Calculated properties

Task: estimate the HSEsol result for MoCsBr6 (R-3m).
Answer: calculated energy gap 1.0 eV

Task: estimate the SG4 result for FeWV6 (Amm2) ((001)-plane biaxial strain: +1%, cell clamped out of plane).
Answer: calculated energy gap 0.0 eV

Q: What does hybrid DFT (HSE06) give for AuY (Cmcm)?
A: The calculated energy gap is 0.0 eV.

Task: estimate the DFT-PBEsol result for In4YLaCa2Si4 (C2/m).
Answer: calculated energy gap 0.0 eV

Task: estimate the HSE06+D3 result for C3H7NO2 (P-1) (pressure: 2 GPa).
Answer: calculated energy gap 7.6 eV

Q: What does DFT-PBEsol give for BaAg2GeSi (I4mm)?
A: The calculated energy gap is 0.0 eV.

Task: estimate the PBEsol+SOC result for hexagonal InNi2 (P63/mmc).
Answer: calculated energy gap 0.0 eV

Q: What does HSE03 give for Ni3V2 (Cmcm)?
A: The calculated energy gap is 0.0 eV.

Task: estimate the hybrid DFT (HSE06) result for Nb8Si (I4/mmm).
Answer: calculated energy gap 0.0 eV

Q: What does hybrid DFT (HSE06) give for Sn2RbCsO3 (R-3m) (shear strain of +3.6% between the [1-100] and [0001] directions)?
A: The calculated energy gap is 1.8 eV.

Q: What does hybrid DFT (HSE06) give for Fe7Ni2 (P-31m)?
A: The calculated energy gap is 0.0 eV.

Task: estimate the SCAN+rVV10 result for CrTa11 (Cmmm) (biaxially strained by +1.6% in the (001) plane).
Answer: calculated energy gap 0.0 eV

Q: What does DFT (r2SCAN) give for Bi2Sn3Se3Te3 (C2/m) (biaxially strained by +3% in the (010) plane)?
A: The calculated energy gap is 0.0 eV.

Q: What does DFT (r2SCAN) give for InHf2P (P63/mmc)?
A: The calculated energy gap is 0.0 eV.

Task: estimate the evGW0@r²SCAN result for I2Br (C2) (under uniaxial strain of -0.5% in the [100] direction) (remark: doubtful: the step to a band edge, which was taken from another method's bands, may not hold here).
Answer: calculated energy gap 2.8 eV

Q: What does hybrid DFT (HSE06) give for Np (P4/nmm) (+3% biaxial strain in the (001) plane)?
A: The calculated energy gap is 0.0 eV.
In the lab, unstrained Np (β, P4/nmm) shows a band gap of 0 eV (metallic, no gap).

Task: estimate the DFT-PBEsol result for CoRu7 (Fm-3m) (biaxially strained by +0.8% in the (001) plane).
Answer: calculated energy gap 0.0 eV

Task: estimate the HSE06+D3(BJ) result for C8H12O4 (P-1).
Answer: calculated energy gap 5.1 eV

Q: What does hybrid DFT (HSE06) give for Ni2AgAsO6 (R3) (treated as non-magnetic)?
A: The calculated energy gap is 0.0 eV.

Task: estimate the SCAN result for scheelite-type calcium tungstate (shear strain of +4.5% between the [110] and [001] directions).
Answer: calculated energy gap 4.5 eV

Q: What does GW (G0W0@r²SCAN) give for Ga4In2SeS5 (Cm) (shear strain of +1.8% between the [010] and [100] directions)?
A: The calculated energy gap is 2.3 eV.

Task: estimate the HSE06+D3(BJ) result for TaHfS2Se2 (C2/m).
Answer: calculated energy gap 0.0 eV

Task: estimate the DFT (r2SCAN) result for Co6RhPt3 (P3m1).
Answer: calculated energy gap 0.0 eV

Q: What does hybrid DFT (HSE06) give for GaCr3Mn2S8 (R-3m) (remark: not the ground state; doubtful)?
A: The calculated energy gap is 1.2 eV.